Calculated properties

[rev-vdW-DF2] Rh(acac)3 adsorbed on Rh(111) precovered with 2.5 CH3 per nm², 1.57 nm² cell, acac: acetylacetonate (remark: the search may have missed a lower arrangement of the layer): shortest C–Rh bond length between adsorbate and surface = 2.15 angstrom, shortest O–Rh bond length between adsorbate and surface = 2.04 angstrom, longest C-C bond length in the adsorbate = 1.52 angstrom, d_max(Rh-O) within the adsorbate = 2.09 angstrom, d_max(C-O) within the adsorbate = 1.41 angstrom
[DFT (r2SCAN)] amorphous ternary oxide containing gallium and zinc in a mole ratio of 5 to 1, O atom (bonded to 3 Ga; 2.73 Å from the defect) at interstitial H (charge -1; as H on metal; nearest metals Ga at 1.6 Å, Ga at 2.1 Å, Ga at 3.0 Å, Ga at 3.1 Å and Zn at 3.3 Å) (remark: such values missed their lab check; a learned potential made the glass; usually not the lowest form at this charge; includes a lasting rearrangement of the glass): ¹⁷O quadrupolar coupling constant C_Q = 6.32 MHz, η_Q = 0.13
[r2SCAN+rVV10] Ce-substituted Hf0.5Zr0.5O2 (monoclinic, P21/c) with a Ce cation fraction of 9.38%, σ = 0, single SQS configuration, Zr15Hf14Ce3O64: minimum pseudocubic lattice parameter = 5.156 angstrom, middle pseudocubic lattice parameter = 5.237 angstrom, longest cell edge in the pseudocubic setting = 5.316 angstrom
[rev-vdW-DF2 on r2SCAN+rVV10 geometries] isolated In atom on suspended single-layer h-BN containing a V_B, strained 2% biaxially in tension (remark: the same calculation in r2SCAN+rVV10 missed its lab check): binding energy at the most stable site, relative to the free atom (positive = bound) = 5.83 eV, E_TS (through-sheet penetration, free atom = 0) = -4.99 eV
[RPBE//rev-vdW-DF2] reaction Ru(EtCp)(dmpd)* → Ru(CH3C(CH)CHC(CH2)CH3)(EtCp)* + H* on Ru(0001) precovered with 1.3 dmpd per nm², 1.59 nm² cell, dmpd: 2,4-dimethylpentadienyl (remark: it binds differently on the clean surface): transition-state destabilization relative to the clean surface, both energies referenced to the gas (positive = less stable) = 1.01 eV
[HISS] self-trapped-hole peroxide center with net charge +2 in amorphous In-Zn mixed oxide ([In]:[Zn] = 1:1), on atoms within a few Å of an O site at the top of the valence band, originally bonded to Zn at 1.97 Å, Zn at 2.05 Å, In at 2.15 Å, In at 2.19 Å, Fermi level at the conduction band minimum, against the perfect film (remark: a learned potential made the glass; not checked against measurements, and a related check on crystals missed; one site in one model; includes a lasting rearrangement of the glass): defect formation energy, q = +2 = 2.87 eV
[hybrid DFT (HSE06)] Ti adatom on freestanding monolayer 1T-HfS2 (remark: such sites, shapes and spins missed their lab check): total magnetic moment (spin only) in charge state -1 = 1 μ_B, minimum Ti–S distance for defect charge -1 = 2.34 angstrom, elevation of the titanium atom above the sheet's outer plane of atoms with charge -1 = 0.87 angstrom, net atomic charge of Ti from Bader analysis, charge state -1 = 1.21 e, total magnetic moment (spin only) in charge state -2 = 0.0 μ_B, minimum Ti–S distance for defect charge -2 = 2.30 angstrom
[PW6B95-D3(BJ)//ωB97X-D3(BJ)] product-side complex on the gas-phase ligand-exchange pathway from NbBr5 + AlH3 to NbHBr4 + AlH2Br, spin multiplicity 1 (remark: not checked against measurements): relative enthalpy ΔH at 298 K (isolated reactants taken as zero) = -180.6 kJ mol⁻¹
[HSE06 (partly with r2SCAN force constants) + T-matrix and Boltzmann transport] α-aluminum(III) oxide, substitutional Si impurity at the Al site, N_defect = 1e20 cm^-3, charge state +1, free-carrier scattering omitted (remark: the same calculation in r2SCAN missed its lab check on dopants that give free carriers; the defect's scattering is probably a little low): lattice thermal conductivity perpendicular to the c axis at 300 K = 35.4 W/(m K), lattice thermal conductivity along the c axis at 300 K = 37.1 W/(m K)
[HSE06 + Boltzmann transport with a constant mean free path] A15 Nb3Pt, r²SCAN geometry (remark: not checked against measurements; the lattice has imaginary phonons at 295 K in one or more functionals): three-axis-averaged transverse orbital Δρ/ρ(0) at Bℓ = 100 T nm (ℓ the mean free path) = 2.8 %, three-axis-averaged transverse orbital Δρ/ρ(0) at Bℓ = 1000 T nm (ℓ the mean free path) = 84 %, three-axis-averaged longitudinal orbital magnetoresistance at Bλ = 100 T·nm = 1.2 %, three-axis-averaged longitudinal orbital magnetoresistance at Bλ = 1000 T·nm = 22 %
[r2SCAN+rVV10] P42/nmc-phase HfO2 whose cation sites are 12.5% Bi and whose O sites are 3.12% vacant, the vacancies compensating the dopant, σ = 0, single SQS configuration, Hf28Bi4O62 (remark: the tetragonal cell is distorted, and is tetragonal only on average): unit-cell volume per cation site = 33.94 Å3
[ωB97M-V/SMD//B3LYP-D4] the aqueous oxidation of the Si-H bond of Si(BH3⁻)(SiH3)(OH)-H (a cluster model of silicon with boron) by peracetic acid, 3 further explicit waters, etchant at 1 mol/L, one-step oxidation (remark: this method missed its lab check): electronic complexation energy (reactant complex minus separated reactants) = -42.1 kJ mol⁻¹, electronic energy of the transition state relative to the separated reactants (Si-O forms, H-O forms, Si-H breaks and O-O breaks) = 48.4 kJ/mol, electronic energy change from the isolated reactants to the product complex = -488.0 kJ mol⁻¹
[hybrid DFT (HSE06)] 4H-carborundum, interstitial Fe atom, net magnetization 1 μB (q = -1), 0 μB (q = -2) (remark: such barriers missed their lab check, and real ones can be far lower): classical e⁻ capture barrier (CCD curve crossing, q_initial = -1) = 0.01 eV, ΔE_b for e⁻ capture (Marcus), initial charge state -1 = 0.01 eV
[LAK on r2SCAN geometries] amorphous multicomponent oxide with In, Ga and Zn cations in a mole ratio of 3:2:1, O atom (bonded to 3 In and 1 Ga; 3.37 Å from the defect) at an O vacancy (charge +2; the missing O was bonded to 3 In and 1 Ga; nearest metals In at 2.1 Å, In at 2.5 Å, In at 2.5 Å, Ga at 2.8 Å and Ga at 3.7 Å) (remark: such values missed their lab check; a learned potential made the glass): ¹⁷O quadrupolar coupling constant C_Q = 1.61 MHz
[r2SCAN + harmonic transition-state theory] Si dangling bond back-bonded to three O atoms near the Si(001)/SiO2 interface, model 4, 3.3 Å into the amorphous SiO2 from interface 1, total charge 0, reaction: Si• + H2 → Si-H + H (remark: one path at one site in one model; the products have a lower arrangement; only H's modes are counted; no tunnelling; the same calculation in HSE06 missed its lab check): factor by which the reverse reaction is faster with hydrogen than with deuterium at 125 °C = 2.0, factor by which the reverse reaction is faster with hydrogen than with deuterium at 400 °C = 1.7
[r2SCAN+rVV10] Si0.5Ge0.5(100)-(2×1), with one H on each dimer atom, etch step (*Ge)2(*GeH)SiF + HF(g) + H2O(g) → (*Ge)2SiF2 + *GeH2 + H2O(g) (HF breaking the Si-Ge dimer bond, with H2O as the proton's relay), at a site where one Si atom starts bonded to F at 1.61, Ge at 2.38, Ge at 2.39, Ge at 2.45 Å, 1.22 nm² cell (remark: one random arrangement of the alloy): length of the Si–F bond formed in the reaction, in the product geometry = 1.60 angstrom, length of the Ge–H bond formed in the reaction, in the product geometry = 1.52 angstrom